DFT-LDA predicts that the (111) surface of FeCo3 (space group Pm-3m) (8.0 Å film) has a net moment of 1.90 μB/atom.